Computed values

Calculations on F on O's site next to W on Hf's site in HfZrO4 (space group Pc) (polar orthorhombic phase, Hf and Zr in alternate (001) planes, charge 0, spin 3/2, on the O site with 2 Hf and 1 Zr at a mean 2.11 Å, about C1 symmetry, nucleus: O with 1 Hf at 2.04 Å and 2 Zr at 2.04 to 2.15 Å, 2.8 Å from the atom with the most spin) with DD-PBE0 on HSE06 geometries yield an isotropic ¹⁷O hyperfine coupling a of -10.2 MHz, an axial ¹⁷O hyperfine coupling b (A∥ = a + 2b) of -1.07 MHz, a quadrupole coupling eQVzz/h of ¹⁷O of -0.93 MHz and a net spin on the atom (in its Voronoi cell) of 0.041 electrons.
Calculations on the W_Hf–V_Hf center in m-HfO2 (charge -3, spin 1/2, about C1 symmetry, nucleus: O with 1 W at 1.85 Å and 1 Hf at 2.01 Å, 1.85 Å from the atom with the most spin) with HSE06 yield an isotropic ¹⁷O hyperfine coupling a of 0.92 MHz, an axial ¹⁷O hyperfine coupling b (A∥ = a + 2b) of -13.1 MHz, a net spin on the atom (in its Voronoi cell) of 0.083 electrons and a net p spin on the atom (in its PAW sphere) of 0.040 electrons.